PBEsol predicts that Mn4InAlB4 (space group Cmmm) has a density of states within about 0.2 eV of the Fermi level of 0.692 states/eV per atom, a spin polarisation near the Fermi level of 13.42 % and a largest spin moment on one atom of 0.276 μB.
rev-vdW-DF2 gives tetragonal O₂PbZn (space group P4mm) (-2% uniaxial deformation along [100]) a theoretical smallest direct gap of 1.910 eV.
PBEsol predicts that θ-tantalum(III) nitride (space group P-6m2) has a lowest optical phonon at the zone centre (negative if imaginary) of 526.4 cm⁻¹.
PBEsol gives a two-dimensional structure of C₂CoN₂S₂ (+3% in-plane uniaxial strain perpendicular to the shortest lattice vector) a theoretical band gap of 0.00 eV.
r2SCAN+rVV10 gives hexagonal AlC₄SiW₆ (space group P-6m2) a density of states within about 0.4 eV of the Fermi level of 0.582 states/eV per atom.
PET-OMat-S (machine-learned potential) predicts that trigonal LiCaAlF₆ (lithium calcium aluminium fluoride) (space group P-31c) ((0001) in-plane biaxial strain of -0.75%) has an energy relative to the unstrained cell of 0.448 meV/atom and a mean in-plane stress, positive in tension of -0.810 GPa.
PET-OMAD-S+D3(BJ) (machine-learned potential) gives orthorhombic AsGaIn₂N₂ (space group Imm2) an energy of formation of -0.12 eV/atom.
HSE06 predicts that a two-dimensional structure of TiS₂ (titanium disulphide) (lattice fixed to that of HfS₂) has a theoretical band gap of 1.44 eV.
PBEsol predicts that a two-dimensional structure of MoSSe has a mean distance to the nearest neighbour of 2.435 Å, a height between the outermost atoms of 3.225 Å, a lattice constant a of 3.203 Å and a mean distance from the Mo site to its 6 nearest neighbours of 2.454 Å.
LDA gives monoclinic ordered Si₀.₅Ge₀.₅ (space group Cm) a theoretical smallest direct gap of 0.900 eV.
PBE gives orthorhombic NbSe₄V (space group Cmmm) an energy of formation of -0.60 eV/atom.
r2SCAN+rVV10 gives tetragonal Al₄CoNi₂Pt (space group I4/mmm) a density of states within about 0.2 eV of the Fermi level of 0.341 states/eV per atom, a spin polarisation near the Fermi level of -12.43 % and a largest spin moment on one atom of 1.357 μB.
PBE0@PBE gives trigonal Bi₂Mg₂Sr (space group P-3m1) (-1.2% uniaxial deformation along [11-20]) a theoretical band gap of 1.75 eV.
MS2 predicts that orthorhombic ordered Sn₀.₁₂₅Si₀.₃₇₅Ge₀.₅ (space group Amm2) ((001) in-plane biaxial strain of -3%) (remark: doubtful: the gap is so narrow that the bands may be crossed or inverted) has a theoretical smallest direct gap of 0.439 eV.
LDA predicts that trigonal GeSe₆Sn₂ (space group P-31m) has an energy of formation of -0.25 eV/atom.
revPBE predicts that hexagonal cupric selenide has a density of states within about 0.4 eV of the Fermi level of 0.314 states/eV per atom.